Calculated properties

Formula; Case; Theory; Remark; CBM depth below vacuum [eV]
BiSbSe2Te; sheet, 2L, θ = 180°, Se atop Se; LDA; doubtful; 4.95
Sb2Se2Te; sheet, bilayer, 180° twist, Se on top of Te; PBE+D3(BJ); -; 4.57
platinum(IV) oxide; sheet; LDA; -; 5.28
SiSSe; sheet, bilayer, 180° twist, Se on top of Si; HSE06@PBE; doubtful; 5.29
lead(II) iodide; sheet, bilayer, parallel stacking, I over Pb; revPBE+D3; -; 3.73
GeBiSbTe4; sheet, bilayer, 180° twist, Te on top of Ge; rev-vdW-DF2; doubtful; 5.36
InTe; sheet; PBE+D3(BJ); -; 3.83
tungsten telluride; sheet, bilayer, 180° twist, Te above a hollow site; r²SCAN; -; 3.61
gallium(II) selenide; sheet; LDA; -; 3.90
ordered In0.5Ga0.5Se; sheet, bilayer, 180° twist, Se above a hollow site; PBE+D3; doubtful; 4.80
InGaS2; sheet, two layers, turned 180°, S over Ga; r2SCAN+D3(BJ); doubtful; 4.04
WSe2; sheet, two layers, turned 180°, Se over Se; r²SCAN; -; 3.64
BiSbSe3; sheet; HSE06+D3(BJ); doubtful; 4.77
molybdenum ditelluride; sheet, bilayer, parallel stacking, Te over Mo; optB86b-vdW; doubtful; 4.03
InS; sheet; PBE+D3(BJ); -; 4.52
boron phosphide; sheet, parallel-stacked bilayer with B in the hollow position; revTPSS; doubtful; 4.19
WSTe; sheet, bilayer, parallel stacking, S over Te; HSE06; doubtful; 2.91
tungsten disulphide; sheet; PBEsol; -; 3.77
HgGeSe2; sheet; LDA; doubtful; 5.52
gallium(II) sulfide; sheet, bilayer, parallel stacking, S over S; vdW-DF-cx; -; 3.94
molybdenum diselenide; sheet, bilayer, 180° twist, Se on top of Mo; LDA; -; 4.21
LuTlPI; sheet, bilayer, parallel stacking, Tl over Lu; rev-vdW-DF2; doubtful; 4.10
WSeTe; sheet, two layers, parallel, Te over Se; LDA; doubtful; 4.74
SnS2; sheet, two layers, parallel, S over a deeper S; r2SCAN+D3(BJ); -; 5.15
GeBi2Te4; sheet; rev-vdW-DF2; -; 4.36
BiSbTe3; sheet, 2L, θ = 180°, Te atop Te; HSE06; doubtful; 4.15
BiInSeTe2; sheet, bilayer, parallel stacking, Te over In; PBE+D3(BJ); doubtful; 5.20
CdInAlS4; sheet, bilayer, parallel stacking, S over S; HSE06@PBE; doubtful; 3.86
ZrS2; sheet, two layers, turned 180°, S over S; r²SCAN; -; 5.43
BiAsSe2Te; sheet, bilayer, parallel stacking, Te over Bi; r²SCAN; doubtful; 5.29
Sb2SeTe2; sheet, two layers, turned 180°, Te over Sb; PBE+D3(BJ); doubtful; 4.89
CdI2; sheet, two layers, turned 180°, I over I; LDA; -; 3.98